DFT results

Compound  Symmetry  Case  Functional  Result
orthorhombic TaNbWSi$_6$  Fmm2, orthorhombic  neutral tantalum antisite on the silicon site (Ta$_{\mathrm{Si}}$) (next to 1 Nb, 5 Si, 1 Ta and 3 W), supercell of 27 atoms  MS0  density of states within about 0.4 eV of the Fermi level 0.301 states/eV per atom
2H-YCuO2  P63/mmc  Si substituting for Cu, 1 in 8  r2SCAN+rVV10  calculated gap between filled and empty levels 0.205 eV